According to HSE06, O vacancy decorated with 2 F atoms near the (001) interface of monoclinic HfO₂ on amorphous SiO₂ (5.9 Å into the monoclinic HfO2 from interface 1) (remark: one site in one model; involves a charge at which the stack's own anions bond to each other; its depth differs with its charge; this method missed its lab check) has a +2/+1 transition energy with respect to the valence-band top of monoclinic HfO₂ of 1.29 eV.